| formula | space group | theory | net magnetic moment μ [Bohr magnetons per atom] |
|---|---|---|---|
| ordered Hf₀.₅Zr₀.₅IrCoIn | No. 115 | r2SCAN meta-GGA | 0.26 |
| Mo₂VSe₂Te₄ | No. 156 | r2SCAN meta-GGA | 0.12 |